Computed values

crystal, space group, functional, result
CrTi4Te8, C2/m, r2SCAN+rVV10, Drude plasma frequency 1.20 eV; RMS Fermi velocity 1.82 ×10⁵ m/s; λ × ρ0 68.9 ×10⁻¹⁶ Ω m²; smallest principal plasma frequency 0.85 eV; ħω_p (max) 1.42 eV; ρ0λ along the best axis 50.5 ×10⁻¹⁶ Ω m²
Pt9RhNi2, P4/mmm, DFT (r2SCAN), Drude plasma frequency 5.62 eV; RMS Fermi velocity 3.83 ×10⁵ m/s; λ × ρ0 6.78 ×10⁻¹⁶ Ω m²; smallest principal plasma frequency 5.10 eV; ħω_p (max) 5.87 eV; ρ0λ along the best axis 6.33 ×10⁻¹⁶ Ω m²
SnAgZr, P63mc, DFT (r2SCAN), Drude plasma frequency 2.95 eV; RMS Fermi velocity 4.62 ×10⁵ m/s; λ × ρ0 27.7 ×10⁻¹⁶ Ω m²; smallest principal plasma frequency 1.79 eV; ħω_p (max) 4.44 eV; ρ0λ along the best axis 12.7 ×10⁻¹⁶ Ω m²
Pt2IrRh, R3m, DFT (r2SCAN), Drude plasma frequency 7.41 eV; RMS Fermi velocity 4.68 ×10⁵ m/s; λ × ρ0 4.57 ×10⁻¹⁶ Ω m²; smallest principal plasma frequency 6.29 eV; ħω_p (max) 7.91 eV; ρ0λ along the best axis 4.06 ×10⁻¹⁶ Ω m²
Rh2MgCaGe2, P4mm, DFT (r2SCAN), Drude plasma frequency 3.76 eV; RMS Fermi velocity 5.00 ×10⁵ m/s; λ × ρ0 18.4 ×10⁻¹⁶ Ω m²; smallest principal plasma frequency 3.70 eV; ħω_p (max) 3.79 eV; ρ0λ along the best axis 17.5 ×10⁻¹⁶ Ω m²
AuCu3-type Pd3La, -, DFT (r2SCAN), Drude plasma frequency 4.64 eV; RMS Fermi velocity 8.16 ×10⁵ m/s; λ × ρ0 18.9 ×10⁻¹⁶ Ω m²
Ag5OF4, I4/m, DFT (r2SCAN), Drude plasma frequency 1.68 eV; RMS Fermi velocity 1.89 ×10⁵ m/s; λ × ρ0 34.8 ×10⁻¹⁶ Ω m²; smallest principal plasma frequency 0.82 eV; ħω_p (max) 2.66 eV; ρ0λ along the best axis 13.9 ×10⁻¹⁶ Ω m²
AlZn5Rh6, Cmmm, DFT (r2SCAN), Drude plasma frequency 6.38 eV; RMS Fermi velocity 7.30 ×10⁵ m/s; λ × ρ0 9.16 ×10⁻¹⁶ Ω m²; smallest principal plasma frequency 6.11 eV; ħω_p (max) 6.71 eV; ρ0λ along the best axis 8.45 ×10⁻¹⁶ Ω m²
AuMn4GeN2, P-6m2, DFT (r2SCAN), Drude plasma frequency 2.53 eV; RMS Fermi velocity 3.29 ×10⁵ m/s; λ × ρ0 29.5 ×10⁻¹⁶ Ω m²; smallest principal plasma frequency 1.67 eV; ħω_p (max) 2.87 eV; ρ0λ along the best axis 23.2 ×10⁻¹⁶ Ω m²
C20H20AsF6O4S8, P-1, r2SCAN+rVV10, Drude plasma frequency 0.78 eV; RMS Fermi velocity 2.08 ×10⁵ m/s; λ × ρ0 170 ×10⁻¹⁶ Ω m²; smallest principal plasma frequency 0.01 eV; ħω_p (max) 1.26 eV; ρ0λ along the best axis 65.7 ×10⁻¹⁶ Ω m²
Hf2InP, R3m, DFT (r2SCAN), Drude plasma frequency 3.70 eV; RMS Fermi velocity 5.08 ×10⁵ m/s; λ × ρ0 19.1 ×10⁻¹⁶ Ω m²; smallest principal plasma frequency 3.20 eV; ħω_p (max) 3.93 eV; ρ0λ along the best axis 17.5 ×10⁻¹⁶ Ω m²
RhNi2FeN, P4/mmm, DFT (r2SCAN), Drude plasma frequency 4.38 eV; RMS Fermi velocity 3.16 ×10⁵ m/s; λ × ρ0 9.54 ×10⁻¹⁶ Ω m²; smallest principal plasma frequency 4.28 eV; ħω_p (max) 4.43 eV; ρ0λ along the best axis 9.49 ×10⁻¹⁶ Ω m²
NiAl, P213, DFT (r2SCAN), Drude plasma frequency 2.81 eV; RMS Fermi velocity 3.60 ×10⁵ m/s; λ × ρ0 24.3 ×10⁻¹⁶ Ω m²
Ta2NiSe7, C2/m, r2SCAN+rVV10, Drude plasma frequency 1.08 eV; RMS Fermi velocity 2.90 ×10⁵ m/s; λ × ρ0 131 ×10⁻¹⁶ Ω m²; smallest principal plasma frequency 0.63 eV; ħω_p (max) 1.54 eV; ρ0λ along the best axis 71.1 ×10⁻¹⁶ Ω m²
MnAgS2, P63/mmc, DFT (r2SCAN), Drude plasma frequency 2.07 eV; RMS Fermi velocity 2.51 ×10⁵ m/s; λ × ρ0 35.9 ×10⁻¹⁶ Ω m²; smallest principal plasma frequency 0.10 eV; ħω_p (max) 2.53 eV; ρ0λ along the best axis 23.9 ×10⁻¹⁶ Ω m²
RuCoSe4, P21/c, DFT (r2SCAN), Drude plasma frequency 1.35 eV; RMS Fermi velocity 2.11 ×10⁵ m/s; λ × ρ0 62.8 ×10⁻¹⁶ Ω m²; smallest principal plasma frequency 0.96 eV; ħω_p (max) 1.65 eV; ρ0λ along the best axis 44.1 ×10⁻¹⁶ Ω m²